CaLaAlO4 (space group I4mm), (100) surface, 5.6 Å film
functional: vdW-DF-C09
remark: doubtful: it includes the strain energy of another functional's geometry
surface energy: 1.81 J/m²

ordered ZnSe0.5Te0.5 (11-20) surface (space group R3m, No. 160), slab thickness = 4.2 Å
functional: PET-MAD-S 1.6 (machine-learned potential)
surface energy: 0.30 J/m²

SrGa2In2 (010) surface (space group Imm2, No. 44), slab thickness = 4.9 Å
functional: PBE+D4
remark: doubtful: it includes the strain energy of another functional's geometry
surface energy: 0.69 J/m²

HfMoC (11-20) surface (space group P3m1, No. 156), slab thickness = 6.3 Å
functional: PBEsol
remark: doubtful: it includes the strain energy of another functional's geometry
surface energy: 3.01 J/m²

ReTe2 (space group Pa-3), (110) surface, 4.6 Å film
functional: PBEsol
surface energy: 0.81 J/m²

Al3NPSb (010) surface (space group Cm, No. 8), slab thickness = 3.6 Å
functional: r2SCAN
surface energy: 0.47 J/m²

ferroelectric LiNbO3 (11-20) surface (space group R3c, No. 161), slab thickness = 7.7 Å
functional: LDA
remark: doubtful: it includes the strain energy of another functional's geometry
surface energy: 1.56 J/m²

La2ScAlO6 (11-20) surface (space group R-3, No. 148), slab thickness = 5.6 Å
functional: PBE
remark: doubtful: it includes the strain energy of another functional's geometry
surface energy: 1.11 J/m²

HfSiO4 (110) surface (space group F-43m, No. 216), slab thickness = 8.8 Å
functional: SevenNet-l3i5+D3(BJ) (machine-learned potential)
surface energy: 1.55 J/m²

NiAg3 (111) surface (space group Pm-3m, No. 221), slab thickness = 4.5 Å
functional: PBE
remark: doubtful: it includes the strain energy of another functional's geometry
surface energy: 0.89 J/m²

HfNbO4 (space group P4/mmm), (101) surface, 11.6 Å film
functional: PBE
surface energy: 0.84 J/m²

ordered CoGe0.5Si0.5 (100) surface (space group P21, No. 4), slab thickness = 18.1 Å
functional: CHGNet 0.3.0 (machine-learned potential)
surface energy: 0.74 J/m²